{"compound": "Hf4PS5", "space_group": "C2/m", "method": "r2SCAN", "bulk modulus K [GPa]": 83}
{"compound": "TaW3", "space_group": "R-3m", "method": "r2SCAN", "bulk modulus K [GPa]": 291}
{"compound": "CaY3Zr2N6", "space_group": "C2/m", "method": "r2SCAN", "bulk modulus K [GPa]": 184}
{"compound": "Mn2Ni3Pt3", "space_group": "Pmmm", "method": "r2SCAN", "bulk modulus K [GPa]": 197}